Simulation summary

LDA run on Pt2GeSi (Pmma, No. 51), (1 0 0) face, 5.0 Å film finished: D(E) averaged from about 0.2 eV below to about 0.2 eV above EF = 0.168 states/eV per atom
LDA run on NiIrTi2Si2 (Pmn2_1, No. 31), (1 0 0) face, 3.7 Å film finished: D(E) averaged from about 0.2 eV below to about 0.2 eV above EF = 1.048 states/eV per atom
GGA-PBEsol run on PtZr, (001) thin film, about 8 Å thick, with Al for the outermost Pt finished: D(E) averaged from about 0.2 eV below to about 0.2 eV above EF = 0.929 states/eV per atom
GGA-PBEsol run on NiCoSi4 (R-3m, No. 166), (11-20) face, 3.8 Å film finished: D(E) averaged from about 0.2 eV below to about 0.2 eV above EF = 0.500 states/eV per atom
GGA-PBEsol run on RhFe, (110) thin film, about 10 Å thick finished: D(E) averaged from about 0.2 eV below to about 0.2 eV above EF = 0.927 states/eV per atom, near-EF spin polarization = -56.02 %, max. atomic spin moment ms = 3.191 μB
BLYP run on Ti4C3N (R-3m), (11-20) surface, 6.0 Å film finished: D(E) averaged from about 0.2 eV below to about 0.2 eV above EF = 0.467 states/eV per atom
r²SCAN run on Al3NiPtTi (Amm2, No. 38) finished: D(E) averaged from about 0.2 eV below to about 0.2 eV above EF = 0.472 states/eV per atom
r²SCAN run on hexagonal SnNi3 (remark: doubtful) finished: D(E) averaged from about 0.2 eV below to about 0.2 eV above EF = 0.552 states/eV per atom
GGA-PBE run on TiNi (P2_1/m, No. 11), (0 1 0) face, 11.9 Å film finished: D(E) averaged from about 0.2 eV below to about 0.2 eV above EF = 0.947 states/eV per atom
r2SCAN+rVV10 run on RuFe (Fd-3m, No. 227), (0 0 1) face, 5.5 Å film (remark: not the ground state) finished: D(E) averaged from about 0.2 eV below to about 0.2 eV above EF = 1.172 states/eV per atom, near-EF spin polarization = 9.81 %, max. atomic spin moment ms = 3.067 μB
r²SCAN run on Pt2S2SeTe (Cm, No. 8), (0 1 0) face, 7.5 Å film finished: D(E) averaged from about 0.2 eV below to about 0.2 eV above EF = 0.507 states/eV per atom
GGA-PBEsol run on Ru, (0001) thin film, about 8 Å thick finished: D(E) averaged from about 0.2 eV below to about 0.2 eV above EF = 1.194 states/eV per atom